With HSE, we obtain for BaMgCdAs2 (P4/nmm) (carriers: both) a least vertical distance from the electrons' band to the next, near its edge, in HSE06, up to 5 eV of 0.06 eV, a hole mass in HSE06, in the lightest direction of 0.23 mₑ, a hole mass in HSE06, in the heaviest direction of 1.23 mₑ, an assured density-of-states mass of the holes in HSE06 of 1.69 mₑ, a complexity factor of the holes in HSE06 of 6.1 and an assured complexity factor of the holes in HSE06 of 6.1.
With rev-vdW-DF2, we obtain for Sn(OH)I (P21/m) a net moment of 0.00 μB/atom.